DFT results

r²SCAN gives InLaBaSiO₆ (space group F4̄3m) a crystal density of 7.00 g/cm³, an energy above the convex hull of competing phases of 190 meV atom⁻¹ and a cohesive energy of 5.87 eV atom⁻¹.

r²SCAN gives Tc₂Si (space group I4/mmm) a crystal density of 9.41 g/cm³, an energy above the convex hull of competing phases of -47 meV atom⁻¹, a cohesive energy of 6.16 eV atom⁻¹ and a N(EF) of 0.46 per eV per atom.

r2SCAN+rVV10 predicts that Cr₆Mn₄Si₂Te₁₅ (space group P31m) has a crystal density of 5.46 g/cm³, an energy above the convex hull of competing phases of 98 meV atom⁻¹, a cohesive energy of 3.45 eV atom⁻¹ and a N(EF) of 0.27 per eV per atom.

HSE predicts that LiCa7La16Sn8O48 (space group P-1) has a crystal density of 6.16 g/cm³.

r2SCAN+rVV10 gives Al₂CdSiP₄ (space group Pc) a crystal density of 3.19 g/cm³, an energy above the convex hull of competing phases of 23 meV atom⁻¹ and a cohesive energy of 3.97 eV atom⁻¹.

r2SCANh gives Al₆GaIn₈AgO₂₄ (space group Amm2) a crystal density of 6.15 g/cm³.

r²SCAN gives Ag₈Sb₆O₁₉ (space group I23) a crystal density of 7.50 g/cm³, a cohesive energy of 3.83 eV atom⁻¹ and a N(EF) of 0.029 per eV per atom.

r²SCAN predicts that W₃C₂O₂ (space group R3̄m) has a crystal density of 12.97 g/cm³, a cohesive energy of 7.38 eV atom⁻¹ and a N(EF) of 0.10 per eV per atom.